Simulation summary

Compound; Symmetry; System; Functional; Remark; Result; expt.
ScIn3N4; P-43m; -; mBEEF; -; V/N 15.4 Å3/atom; -
Sn3S5Se; P31m, no. 157; -; rVV10; -; E_f -0.46 eV per atom; -
ZnSc2GeN4; Pm, no. 6; -; LDA; -; conduction-band effective mass 0.24 m_e; -
CdNiC2O6; R-3, no. 148; under biaxial strain of +2% in the (0001) plane; SevenNet-0 (machine-learned potential); -; "energy difference ΔE with respect to the unstrained lattice 5.102 meV/atom; average in-plane stress (tensile positive) 3.898 GPa"; -
Zr2V3Ir; R-3m, no. 166; -; HSE06; -; V/N 16.3 Å3/atom; -
NbMo2; Fd-3m, no. 227; -; r2SCAN+rVV10; -; D(E) averaged from about 0.4 eV below to about 0.4 eV above EF 1.005 states/eV per atom; -
ordered RbKSe0.5S0.5; Pmn2_1, no. 31; under biaxial strain of +1% in the (010) plane; CAM-B3LYP; -; calculated E_gap 5.68 eV; -
YAlPAs; R3m, no. 160; -; r2SCAN+D3(BJ)-ATM; -; E_f -0.89 eV per atom; -
MgSc2Zr; P4mm; -; HSE06; doubtful: it includes the strain energy of another functional's geometry; E_f 0.00 eV per atom; -
wurtzite CdS; P63mc; -2% uniaxial strain along [11-20]; HSE06; -; calculated Eg^dir 1.934 eV; unstrained CdS (hexagonal, P63mc): band gap = 2.42 eV
NbIr; P4/mmm; +1.6% biaxial strain in the (110) plane; N12; without LO-TO splitting; highest-frequency Γ mode without LO–TO splitting 195 cm^-1; -
PtTe; R-3m, no. 166; ε_[1-100] = +1.2%, uniaxial; rev-vdW-DF2; -; lowest zone-centre optic mode frequency (negative when imaginary) 86.50 cm^-1; -
Ba2NI; R-3m, no. 166; -; SG4; -; "mh* (harmonic average over directions) 1.319 m_e; isotropic shear modulus μ (Hill approximation) 17.57 GPa; polycrystalline Young's modulus (Hill) 45.86 GPa; elastic tensor component C11 59.14 GPa; elastic tensor component C12 27.91 GPa"; -
Lu2NbPO8; P-42m, no. 111; -; HSE06; -; calculated E_gap 5.02 eV; -
ordered Hf0.75Zr0.25Se1.25Te0.75; P3m1, no. 156; -; LDA; -; D(E) averaged from about 0.4 eV below to about 0.4 eV above EF 0.240 states/eV per atom; -
ordered ScTe0.5Se0.5; P-6m2, no. 187; -; PET-OMat-S (machine-learned potential); -; incompressibility 68 GPa; -
YCuTl5; P4/mmm; on the lattice of YCuIn5; HSEsol; without LO-TO splitting; highest-frequency Γ mode without LO–TO splitting 165 cm^-1; -
ZrIrP; P-62m, no. 189; -; PBEsol; -; incompressibility 233 GPa; -
Co2HfGa; P4/mmm, no. 123; under biaxial strain of +3% in the (001) plane; PBEsol; -; magnetization M 0.17 Bohr magnetons per atom; unstrained Co2HfGa (Fm-3m): saturation moment per atom = 0.135 μB (at 4.2 or 5 K)
TiPtCu; P-6m2, no. 187; -; r²SCAN; -; E_f -0.53 eV per atom; -
Na2In3BrCl4; C2/m, no. 12; -; PET-MAD-S 1.6 (machine-learned potential); -; V/N 28.4 Å3/atom; -
ordered Mg0.25Cd0.75Se; R3m, no. 160; -; r²SCAN; -; static dielectric constant κ 9.0; -
HfMoWO8; P3m1, no. 156; -; HSE06+D3; -; calculated E_gap 5.00 eV; -
Zr2NbAu; P4/mmm, no. 123; -; PET-MAD-S 1.6 (machine-learned potential); -; "isotropic shear modulus μ (Hill approximation) 39.24 GPa; polycrystalline Young's modulus (Hill) 105.3 GPa; elastic tensor component C11 141.7 GPa; elastic tensor component C12 109.0 GPa; elastic tensor component C13 87.42 GPa; elastic tensor component C33 150.2 GPa"; -